First-principles data

At the r2SCAN level, the (10-11) surface of SrW6O12 (space group R-3) shows a H2 adsorption energy ΔE_ads in the molecular state from r2SCAN of -0.22 eV.

According to r2SCAN, the (10-2) surface of Sr3Mg4ON4 (space group P2/m) has a specific surface energy of 0.84 J/m².

At the r2SCAN+rVV10 level, RbKNa2Bi2Si2O7(CO3)2 (space group P1) shows a V/N of 13.7 Å³/atom.

At the r2SCAN level, Al4Nb3O14 (space group P3) shows a highest magnetic moment on any atom of 0.57 Bohr magnetons, a magnetisation μ_0M of 0.05 T and an energy gain of the FM state over the most stable alternative spin configuration of 2 meV per magnetic atom.

At the r2SCAN level, Zr2Si3Sb (space group Cmcm) shows a net magnetic moment μ of 0.00 μB per atom.

At the r2SCAN level, Fe3Rh2Al (space group P4/mmm) shows a highest magnetic moment on any atom of 3.18 Bohr magnetons, a magnetisation μ_0M of 1.46 T, an abs(P(E_F)) of 46 % and an energy gain of the FM state over the most stable alternative spin configuration of 33 meV per magnetic atom.

According to r2SCAN+rVV10, TlErZnS3 (space group R3m) has a compression modulus of 61 GPa.

According to r2SCAN+D4, As2Te3 (space group P21/c) has a net magnetic moment μ of 0.00 μB per atom.